{"compound": "trigonal Pt7AuO15F", "space_group": "No. 144", "method": "B3LYP", "calculated band gap [eV]": 0.59}
{"compound": "Mg24Zn4CrV3O32", "space_group": "Fmmm", "method": "r2SCAN+U", "bulk modulus [GPa]": 172}